First-principles data

According to LDA, BaCa4Cd in P4/mmm has a formation enthalpy of -0.11 eV atom⁻¹.
According to MACE-MPA-0 (machine-learned potential), LaScPd2Ga2 in P-3m1 has a formation enthalpy of -0.87 eV atom⁻¹.
According to HSE06, Lu3Al in Pm-3m (remark: doubtful: it includes the strain energy of another functional's geometry) has a formation enthalpy of -0.18 eV atom⁻¹.
At the r2SCAN level, Ga4AlSb4As in Imm2 shows a formation enthalpy of -0.26 eV atom⁻¹.
At the HSE06 level, Ca2La4Pb2ON in I4/mmm shows a formation enthalpy of -1.27 eV atom⁻¹.
At the MACE-MPA-0 (machine-learned potential) level, CsSrTlCl6 in P312 shows a formation enthalpy of -1.73 eV atom⁻¹.
At the r2SCAN level, dilithium cyanamide (Li2CN2) in I4/mmm shows a formation enthalpy of -0.76 eV atom⁻¹.
At the RPA@r²SCAN level, YTiZr in P3m1 (remark: doubtful: it includes the strain energy of another functional's geometry) shows a formation enthalpy of 0.25 eV atom⁻¹.
At the LDA level, Ag2CdGeS2Se2 in Fmm2 (remark: doubtful: it includes the strain energy of another functional's geometry) shows a formation enthalpy of -0.29 eV atom⁻¹.
At the HSE06 level, RbAu3Se2 in P-3m1 shows a formation enthalpy of -0.53 eV atom⁻¹.
According to MACE-MPA-0 (machine-learned potential), Zr2HfN3 in Immm has a formation enthalpy of -1.77 eV atom⁻¹.
According to r2SCAN, beta-BaHfP2O8 has a formation enthalpy of -3.10 eV atom⁻¹.
According to r²SCAN+rVV10, OsOCl2 in Immm (remark: doubtful: it includes the strain energy of another functional's geometry) has a formation enthalpy of -0.84 eV atom⁻¹.
According to rSCAN, IrCu2 in P-3m1 has a formation enthalpy of 0.06 eV atom⁻¹.
According to PBEsol, LaYCu2 in Fm-3m has a formation enthalpy of -0.13 eV atom⁻¹.
At the MACE-MPA-0 (machine-learned potential) level, InAsO3 in R3m shows a formation enthalpy of -1.53 eV atom⁻¹.
According to r2SCAN, TaTiN in P31m has a formation enthalpy of -1.27 eV atom⁻¹.
At the r²SCAN+D4 level, Hg3ZnSeTe3 in Pmm2 shows a formation enthalpy of -0.28 eV atom⁻¹.
According to HSE06, LaCa in R-3m (remark: doubtful: it includes the strain energy of another functional's geometry) has a formation enthalpy of 0.09 eV atom⁻¹.
At the PBEsol level, Sr4AgAu3P2Sb2 in Imm2 shows a formation enthalpy of -0.84 eV atom⁻¹.
At the r2SCAN level, Ag4C2S3O3 in Pm shows a formation enthalpy of -0.42 eV atom⁻¹.
At the PET-OMat-S (machine-learned potential) level, Zr5Ru in Cmmm shows a formation enthalpy of -0.19 eV atom⁻¹.
At the TM level, NaAlSe2 in I4/mcm shows a formation enthalpy of -1.05 eV atom⁻¹.
According to PET-MAD-S 1.6 (machine-learned potential), Mg5Se3Te2 in Imm2 has a formation enthalpy of -1.30 eV atom⁻¹.